[r2SCAN+rVV10] CuPtSe2 [P3m1]: mass density = 8.94 g/cm³, E_compound − E_competing phases = 228 meV per atom, cohesive energy Ec = 4.03 eV/atom, DOS at EF = 0.45 per eV per atom
[r2SCAN] NiSi3 [R-3m]: mass density = 3.77 g/cm³, E_compound − E_competing phases = 59 meV per atom, cohesive energy Ec = 4.87 eV/atom, DOS at EF = 0.18 per eV per atom
[r2SCAN+rVV10] Cu2ZnSnO4 [P2/c]: mass density = 6.35 g/cm³, E_compound − E_competing phases = 49 meV per atom, cohesive energy Ec = 4.40 eV/atom
[r2SCAN] Tl3PbNi4O14 [R-3m]: mass density = 9.02 g/cm³, cohesive energy Ec = 3.95 eV/atom, DOS at EF = 0.349 per eV per atom
[r2SCAN] CuGa2N5Si2 [C2]: mass density = 5.28 g/cm³, cohesive energy Ec = 5.05 eV/atom
[r2SCAN+U] VO (vanadium monoxide) [P63/mmc]: mass density = 5.57 g/cm³ [experiment: VO (Fm-3m): density 5.6 g/cm³]
[r2SCAN+rVV10] Nb8NiSi2Te8 [I222]: mass density = 6.73 g/cm³, E_compound − E_competing phases = 31 meV per atom, cohesive energy Ec = 5.32 eV/atom, DOS at EF = 0.27 per eV per atom
[r2SCAN+rVV10] Zr2As2Te [Pnma]: mass density = 6.95 g/cm³, E_compound − E_competing phases = 106 meV per atom, cohesive energy Ec = 5.18 eV/atom, DOS at EF = 0.12 per eV per atom
[r2SCAN] O6RuVY [P-1]: mass density = 5.45 g/cm³, E_compound − E_competing phases = 59 meV per atom, cohesive energy Ec = 6.11 eV/atom, DOS at EF = 0.15 per eV per atom
[r2SCAN+rVV10] Bi2SeSi2 [P2/m]: mass density = 6.69 g/cm³, E_compound − E_competing phases = 55 meV per atom, cohesive energy Ec = 3.59 eV/atom, DOS at EF = 0.10 per eV per atom
[r2SCAN] Tl2WO6 [Pbca]: mass density = 9.58 g/cm³, cohesive energy Ec = 4.68 eV/atom
[r2SCAN] BaYGe2 [Pmmn]: mass density = 5.55 g/cm³, E_compound − E_competing phases = 65 meV per atom, cohesive energy Ec = 4.26 eV/atom, DOS at EF = 0.41 per eV per atom
[PBEsol] Nb2Fe [I4/mmm]: mass density = 8.77 g/cm³, E_compound − E_competing phases = 109 meV per atom, DOS at EF = 0.80 per eV per atom
[r2SCAN+rVV10] KrF2 (krypton difluoride) [P212121]: mass density = 3.45 g/cm³, E_compound − E_competing phases = 42 meV per atom, cohesive energy Ec = 0.70 eV/atom [experiment: KrF2 (solid): density 3.24 g/cm³ (tetragonal, calculated from lattice constants, X-ray)]
[r2SCAN+U] CuCd3O4 [C2/m]: mass density = 7.76 g/cm³, E_compound − E_competing phases = 61 meV per atom
[r2SCAN+U] HfMoO4 [P-4m2]: mass density = 8.89 g/cm³, E_compound − E_competing phases = 23 meV per atom
[r2SCAN] CoFe8Rh6Ru [Pm-3m]: mass density = 9.62 g/cm³, E_compound − E_competing phases = 17 meV per atom, cohesive energy Ec = 5.26 eV/atom, DOS at EF = 0.61 per eV per atom
[r2SCAN] BY6 [R-3m]: mass density = 4.52 g/cm³, E_compound − E_competing phases = 45 meV per atom, cohesive energy Ec = 4.51 eV/atom, DOS at EF = 0.70 per eV per atom
[r2SCAN] beta-calcium nitride: mass density = 2.72 g/cm³, E_compound − E_competing phases = 17 meV per atom, cohesive energy Ec = 4.10 eV/atom [experiment: Ca3N2 (γ): density 2.63 g/cm³ (X-ray)]
[r2SCAN] Cu3O3Sr [Amm2]: mass density = 4.95 g/cm³, E_compound − E_competing phases = 96 meV per atom, cohesive energy Ec = 4.38 eV/atom, DOS at EF = 0.03 per eV per atom
[r2SCAN+rVV10] AlAs4Mn3Mo [Ama2]: mass density = 6.03 g/cm³, E_compound − E_competing phases = 338 meV per atom, cohesive energy Ec = 3.71 eV/atom, DOS at EF = 0.48 per eV per atom
[r2SCAN+U] AlV2O4 [I41md]: mass density = 4.54 g/cm³, E_compound − E_competing phases = -49 meV per atom
[r2SCAN+U] CsFe2O4 [P6322]: mass density = 3.97 g/cm³, E_compound − E_competing phases = 110 meV per atom
[r2SCAN+U+rVV10] MnGa2Cl8 [Pc]: mass density = 2.83 g/cm³, E_compound − E_competing phases = -22 meV per atom